First-principles data

| formula | space group | case | functional | Seebeck coefficient at 300 K (doping 1e+18 per cm³) [μV/K] | Seebeck coefficient at 300 K (doping 1e+19 per cm³) [μV/K] | Seebeck coefficient at 300 K (doping 1e+20 per cm³) [μV/K] | Seebeck coefficient at 300 K (doping 1e+21 per cm³) [μV/K] |
|---|---|---|---|---|---|---|---|
| Sr$_2$IrTaO$_6$ | C2/m, monoclinic | electrons in the conduction band | HSE06 with spin–orbit coupling | -574 | -380 | -203 | -51 |
| NbVO$_5$ | P4/nmm, tetragonal | electrons in the conduction band | r2SCAN with spin–orbit coupling | -588 | -391 | -202 | -49 |